Calculated properties

With HSE06, we obtain for NaBiW2O8 (I-4) a lowest optical phonon frequency at Γ (imaginary shown as negative) of 40.25 cm^-1.
With PET-OMAD-S (machine-learned potential), we obtain for wurtzite InN (P63mc) (+1.5% shear strain between [1-100] and [0001]) a lowest optical phonon frequency at Γ (imaginary shown as negative) of 79.31 cm^-1.
With HSE06, we obtain for Zr2Co (No. 140) a lowest optical phonon frequency at Γ (imaginary shown as negative) of 94.07 cm^-1.
Calculations on WAu (No. 67) (on the lattice of NbAu) with PBEsol yield a lowest optical phonon frequency at Γ (imaginary shown as negative) of -60.44 cm^-1.
Calculations on Pb3Mg3Se5Te (P3m1) (on the lattice of Cd3Mg3Se5Te) with PBEsol yield a lowest optical phonon frequency at Γ (imaginary shown as negative) of -37.58 cm^-1.
Calculations on Rh2Pd3 (No. 139) with PET-OMat-S (machine-learned potential) yield a lowest optical phonon frequency at Γ (imaginary shown as negative) of 85.27 cm^-1.
Calculations on Ga3AlAsSb3 (No. 156) with LDA yield a lowest optical phonon frequency at Γ (imaginary shown as negative) of 37.80 cm^-1.
With PET-OMat-S (machine-learned potential), we obtain for Ti3Pd3GeSi2 (P-62m) a lowest optical phonon frequency at Γ (imaginary shown as negative) of 90.59 cm^-1.
Calculations on Cd2Mg3S2Te3 (R3m) (+1% biaxial strain in the (0001) plane) with HSE06 yield a lowest optical phonon frequency at Γ (imaginary shown as negative) of 25.41 cm^-1.
Calculations on La2BiO2 (I4/mmm) (-1.6% biaxial strain in the (001) plane) with r2SCAN yield a lowest optical phonon frequency at Γ (imaginary shown as negative) of 62.43 cm^-1.
With rVV10, we obtain for 1T-TiTe2 (P-3m1) (on the lattice of TaTe2) a lowest optical phonon frequency at Γ (imaginary shown as negative) of 92.50 cm^-1.
With PET-OMAD-S (machine-learned potential), we obtain for GaAl2PBi2 (No. 156) a lowest optical phonon frequency at Γ (imaginary shown as negative) of 30.33 cm^-1.
With PBEsol, we obtain for Sc2AgGa3 (No. 25) (at 4 GPa) a lowest optical phonon frequency at Γ (imaginary shown as negative) of 82.52 cm^-1.
With PBEsol, we obtain for Nb4W2Mo3 (No. 164) a lowest optical phonon frequency at Γ (imaginary shown as negative) of 113.4 cm^-1, a basal-plane resistivity due to electron-phonon scattering at 300 K of 4.319 μΩ-cm, a c-axis resistivity due to electron-phonon scattering at 300 K of 5.072 μΩ-cm, an EPC constant λ of 0.227 and an electron mean free path at 300 K of 18.54 nm.
With MACE-MPA-0 (machine-learned potential), we obtain for HfPdAuGa (F-43m) a lowest optical phonon frequency at Γ (imaginary shown as negative) of 83.20 cm^-1.
Calculations on HfSi3C4 (No. 38) with GFN1-xTB (tight binding) yield a lowest optical phonon frequency at Γ (imaginary shown as negative) of 104.7 cm^-1.